{"compound": "rhombohedral TlTaF6", "space_group": "R-3", "system": "zinc substituting for thallium (Zn(Tl)), 1-in-4 replacement", "method": "r²SCAN", "calculated largest energy gap near the Fermi level [eV]": 2.865, "calculated energy separation between the highest filled and lowest empty states [eV]": 1.326}
{"compound": "trigonal Bi4As2S3", "space_group": "P-3m1", "method": "HSE06+D3(BJ)", "calculated largest energy gap near the Fermi level [eV]": 0.920, "calculated energy separation between the highest filled and lowest empty states [eV]": 0.920}
{"compound": "orthorhombic InGa4As4Sb", "space_group": "Imm2", "system": "selenium substituting for antimony (Se(Sb)), 1-in-5 replacement", "method": "HSE06", "calculated largest energy gap near the Fermi level [eV]": 0.626, "calculated energy separation between the highest filled and lowest empty states [eV]": 0.000}
{"compound": "tetragonal Hf3GeO8", "space_group": "I-42m", "system": "gallium substituting for germanium (Ga(Ge)), 1-in-4 replacement", "method": "PBEsol", "calculated largest energy gap near the Fermi level [eV]": 4.608, "calculated energy separation between the highest filled and lowest empty states [eV]": 0.000}
{"compound": "triclinic Bi4STe5", "space_group": "P1", "system": "selenium substituting for tellurium (Se(Te)) (site 5 of 5), 1-in-15 replacement", "method": "HSE06+D3(BJ)", "calculated largest energy gap near the Fermi level [eV]": 0.944, "calculated energy separation between the highest filled and lowest empty states [eV]": 0.944}
{"compound": "sanmartinite (ZnWO4)", "system": "calcium substituting for zinc (Ca(Zn)), 1-in-4 replacement", "method": "HSE06", "calculated largest energy gap near the Fermi level [eV]": 4.804, "calculated energy separation between the highest filled and lowest empty states [eV]": 4.804}
{"compound": "monoclinic LiBaBO3", "space_group": "P2_1/c", "system": "gallium substituting for boron (Ga(B)), 1-in-8 replacement", "method": "optB86b-vdW", "calculated largest energy gap near the Fermi level [eV]": 4.326, "calculated energy separation between the highest filled and lowest empty states [eV]": 4.326}
{"compound": "triclinic MoSCl3", "space_group": "P-1", "system": "arsenic substituting for sulfur (As(S)), 1-in-8 replacement", "method": "DD-r2SCANH", "remark": "doubtful", "calculated largest energy gap near the Fermi level [eV]": 2.035}